compound  space group  functional  C33 [GPa]  C44 [GPa]  Poisson's ratio (Hill)  aggregate compressional wave velocity V_P [km/s]  polycrystalline transverse sound velocity [km/s]  Debye temperature from elastic constants [K]
Pb₂TiRuO₆  P4/mmm, tetragonal  DFT-PBEsol  319.7  76.29  0.322  5.779  2.962  431.1